Simulation summary

Co4Ge5 [C2/m] by r2SCAN => mean atomic volume 14 Å³/atom
Ca1 O5 Ru2 [#14] by r2SCAN (remark: the magnetic order is undecided) => largest site-resolved magnetic moment 1.14 μB, saturation magnetization 0.21 T, abs(P(EF)) 79 %
Bi1 La1 O6 Sb1 [#14] by r²SCAN+rVV10 => energy relative to competing phases 12 meV/atom, cohesive energy (E_coh) 5.11 eV per atom
Al1 O5 Sb1 Sr2 [#4] by r2SCAN => mean atomic volume 15 Å³/atom
Al2 S1 Te2 [#36] by r²SCAN+rVV10 => mass density 3.94 g cm⁻³, energy relative to competing phases 54 meV/atom, cohesive energy (E_coh) 3.84 eV per atom
Ir1 O5 Ru1 [#12] by r²SCAN+rVV10 => largest site-resolved magnetic moment 0.90 μB, saturation magnetization 0.00 T, abs(P(EF)) 0.00 %
As1 Co1 La2 N3 Ti1 [#129] by r2SCAN => theoretical energy band gap 0.0 eV
Ni4 Si3 [#62] by r2SCAN => formation energy per atom -0.5 eV per atom
Ba1 Ga1 N2 Ti5 [#63] by r2SCAN (remark: the magnetic order is undecided) => largest site-resolved magnetic moment 0.09 μB, saturation magnetization 0.01 T, abs(P(EF)) 5 %
Ba3 O15 Re1 Ta4 [#127] by HSE06 => HSE06 Young's modulus 265 GPa, modulus of rigidity from HSE06 105 GPa, incompressibility 186 GPa
Be6 Co5 Cu3 [#123] by r2SCAN => mass density 6.96 g cm⁻³, energy relative to competing phases 46 meV/atom, cohesive energy (E_coh) 4.28 eV per atom, N(EF) 0.40 per eV per atom
Au2 F6 O2 [#20] by r²SCAN+rVV10 => formation energy per atom -0.9 eV per atom
O6 Os2 Ru1 [#136], (110) slab by r2SCAN => specific surface energy 1.5 J/m^2
Mn3Zn [P4/nmm] by r2SCAN => bulk modulus B 85 GPa
SrNbWO6 [P4/nmm] by r2SCAN => formation energy per atom -2.8 eV per atom
Gd1 Hf1 Li1 O4 [#11] by r2SCAN => formation energy per atom -3.4 eV per atom
Cs1 Mo1 N2 [#227], double counting: fixed, bands: r2scan, kelvin: 600 by r²SCAN+DMFT at 600 K with a fixed double counting, paramagnetic => paramagnetic DMFT band gap 0.0 eV, DMFT mass enhancement 1.10, DMFT electronic specific heat coefficient per formula unit 3.7 mJ/(mol K²), DMFT long-time local moment along one axis in the paramagnetic state, maximum over sites 0.12 μB, largest DMFT instantaneous local moment m_inst along the spin quantisation axis 1.66 μB
Ga1 Mn2 Na2 Te5 [#5], (101̄) slab by r2SCAN => specific surface energy 0.3 J/m^2
CdMnO3 [R-3c] by r²SCAN+U => shear modulus G 92 GPa, modulus of elasticity 241 GPa
N3 Ta1 Zr1 [#8] by r2SCAN => magnetization M 0.0 μ_B/atom
Bi2 O6 Te1 [#64] by derived from the RPA on the volume (on r²SCAN's orbitals) => density calculated in the random-phase approximation 8.92 g cm⁻³
Al1 Se3 Ti1 [#36] by r²SCAN+rVV10 (remark: the magnetic order is undecided) => largest site-resolved magnetic moment 0.85 μB, saturation magnetization 0.10 T, abs(P(EF)) 100 %, energetic preference for ferromagnetism over the lowest-lying alternative ordering 3 meV per magnetic atom
In1 Li1 Te4 Zn2 [#82] by HSE06 => formation energy per atom -0.7 eV per atom
Sb1 Se4 Y1 [#7] by r²SCAN+rVV10 => formation energy per atom -1.1 eV per atom
Ca1 Ir2 O5 [#55] by r2SCAN (remark: the magnetic order is undecided) => magnetization M 0.0 μ_B/atom
O3 Ti1 V1 [#148] by r²SCAN+U => mass density 4.65 g cm⁻³
H3 Ir1 Sc1 [#164] by r2SCAN (remark: the crystal is unstable) => ΔE for H₂ release 0.17 eV per molecule
K8 Nb5 O24 Os3 [#139] by r2SCAN => mean atomic volume 12 Å³/atom
Pd8 Si1 [#59] by r2SCAN => formation energy per atom -0.2 eV per atom
Fe1 P5 Si3 [#1] by r²SCAN+rVV10 => formation energy per atom -0.2 eV per atom
Mo1 Ni3 O6 [#14] by r²SCAN+U => formation energy per atom -1.5 eV per atom
YScO2(O2) [Cm] by r2SCAN => mean atomic volume 12 Å³/atom